Computed values

Crystal, Space group, Case, Functional, Remark, Defect formation energy [eV]
Ir₃Ru₃V₂, P-6m2, "neutral vanadium on the ruthenium site, vs. pure elements, 24 atoms/cell", mBEEF, doubtful: it includes the strain energy of another functional's geometry, -0.7
AlSnTi₂, P4/mmm, "Al_Sn⁰ center, vs. pure elements, 32 atoms/cell", r2SCAN, -, -0.4
Mg2HgZn3Te6, P3m1, "neutral Zn-on-Mg antisite (site 2 of 2), 36-atom cell, from the pure elements", MS1, doubtful: it includes the strain energy of another functional's geometry, 1.0
In₈Sr, I4/mmm, "v_In⁰ center (next to 11 In and 1 Sr), 27-atom cell, In-rich growth conditions", PET-OMat-S (machine-learned potential), -, 0.4
Al₅CoHf, P4/mmm, "v_Co⁰ center, vs. pure elements, 28 atoms/cell", HSE06, doubtful: it includes the strain energy of another functional's geometry, 1.9
Ag₂As₂CaSr, P-3m1, "As_Ag⁰ center, vs. pure elements, 24 atoms/cell", r²SCAN+D4, -, 0.9
La₃Ru₂Sn₇, P2/m, "v_La⁰ center (next to 4 Ru and 10 Sn), vs. pure elements, 24 atoms/cell", HSE06, doubtful: it includes the strain energy of another functional's geometry, 4.2
ClCs₅F₄, C2/m, "v_F⁰ center (site 1 of 2), vs. pure elements, 30 atoms/cell", TM, doubtful: it includes the strain energy of another functional's geometry, 6.0
Zr3NbGa2C2, P3m1, "neutral Ga vacancy (next to 6 Ga, 3 Nb and 3 Zr), 32-atom cell, from the pure elements", MACE-MPA-0 (machine-learned potential), -, 2.3
GeHf₂O₈Zr, I-42m, "v_O⁰ center (3-fold site), vs. pure elements, 24 atoms/cell", r2SCAN, doubtful, 6.8
IrNaO₆Pb₂, R3, "v_Na⁰ center, vs. pure elements, 40 atoms/cell", rMS-RPBEl, doubtful: it includes the strain energy of another functional's geometry, 2.9
InSbSe₃, -, "v_Se⁰ center (next to 3 In and 3 Sb) in a sheet, vs. pure elements, 20 atoms/cell", HSE06, doubtful: it includes the strain energy of another functional's geometry, 1.8
SrNbO3, I4/mcm, "neutral Sr vacancy, 40-atom cell, from the pure elements", LAK, doubtful: it includes the strain energy of another functional's geometry, 1.6
Ca₃Sn, P6₃/mmc, "v_Sn⁰ center, 24-atom cell, Sn-rich growth conditions", HSE06, doubtful: it includes the strain energy of another functional's geometry, 4.1
In₃N₈Sc₄Y, P2/m, "v_In⁰ center (site 2 of 2), vs. pure elements, 32 atoms/cell", r2SCAN, -, 5.7
Al₄Co₂CuNi, Amm2, "Cu_Ni⁰ center, vs. pure elements, 32 atoms/cell", r²SCAN+rVV10, doubtful: it includes the strain energy of another functional's geometry, 0.8